{"compound": "TlTaF8", "space_group": "P-1", "method": "r²SCAN", "net magnetic moment μ [μ_B/atom]": 0.0}
{"compound": "RbV4O10", "space_group": "Cmcm", "method": "r²SCAN", "remark": "the magnetic order is undecided", "net magnetic moment μ [μ_B/atom]": 0.0}
{"compound": "Sr5CaSi2O10", "space_group": "P4cc", "method": "HSE06", "net magnetic moment μ [μ_B/atom]": 0.0}
{"compound": "KBi2", "space_group": "P4/nmm", "method": "r²SCAN+rVV10", "net magnetic moment μ [μ_B/atom]": 0.0}
{"compound": "NaCr4Ru(CO)20(C2HNF2)3(CN)F2", "space_group": "P1", "method": "r²SCAN+rVV10", "net magnetic moment μ [μ_B/atom]": 0.1}
{"compound": "Ti2NbAl3", "space_group": "Cmmm", "method": "r²SCAN", "net magnetic moment μ [μ_B/atom]": 0.0}
{"compound": "MgTi3Ta2C6", "space_group": "C2/m", "method": "r²SCAN", "net magnetic moment μ [μ_B/atom]": 0.0}
{"compound": "HfZr2N2Te", "space_group": "P6_3/mmc", "method": "r²SCAN", "net magnetic moment μ [μ_B/atom]": 0.0}
{"compound": "LiRu16Zn2Al", "space_group": "C2/m", "method": "r²SCAN", "net magnetic moment μ [μ_B/atom]": 0.0}
{"compound": "BaMo6O12", "space_group": "I4/m", "method": "HSE06", "net magnetic moment μ [μ_B/atom]": 0.0}
{"compound": "AgInZrSe2S2", "space_group": "Imma", "method": "r²SCAN", "net magnetic moment μ [μ_B/atom]": 0.0}
{"compound": "BaNiO2", "space_group": "Cmcm", "method": "r²SCAN+U+rVV10", "net magnetic moment μ [μ_B/atom]": 0.0}
{"compound": "La2O2Te", "space_group": "I4/mmm", "method": "r²SCAN", "net magnetic moment μ [μ_B/atom]": 0.0}
{"compound": "BaSc6Se9", "space_group": "P-62m", "method": "r²SCAN", "net magnetic moment μ [μ_B/atom]": 0.0}
{"compound": "Ir3Pd13Sb16", "space_group": "P2/m", "method": "r²SCAN", "net magnetic moment μ [μ_B/atom]": 0.0}
{"compound": "Cs2Y2S3", "space_group": "R-3m", "method": "rev-vdW-DF2", "net magnetic moment μ [μ_B/atom]": 0.0}